[PET-OMAD-S (machine-learned potential)] MgCdHgSe3 (Cm) (remark: without LO-TO splitting): highest Γ-point phonon frequency = 273 cm^-1
[HSE06] InGaSb2 (P3m1) (remark: without LO-TO splitting): highest Γ-point phonon frequency = 210 cm^-1
[PBEsol] K4SiGeP4 (I222), -2% uniaxial strain along [001] (remark: without LO-TO splitting): highest Γ-point phonon frequency = 447 cm^-1
[PBEsol] ordered GaSe0.75S1.25 (P1), (001)-plane biaxial strain: +1.2% (remark: without LO-TO splitting): highest Γ-point phonon frequency = 378 cm^-1
[HISS] A15 V3Sb (remark: without LO-TO splitting): highest Γ-point phonon frequency = 294 cm^-1
[r2SCAN] Be3SnS2Te2 (P3m1), pressure: 6 GPa (remark: without LO-TO splitting): highest Γ-point phonon frequency = 684 cm^-1
[GFN1-xTB (tight binding)] ordered Ge0.5Si2.5C (Pmm2) (remark: without LO-TO splitting): highest Γ-point phonon frequency = 554 cm^-1
[optB88-vdW] MgNi2Sb (Fm-3m) (remark: without LO-TO splitting): highest Γ-point phonon frequency = 261 cm^-1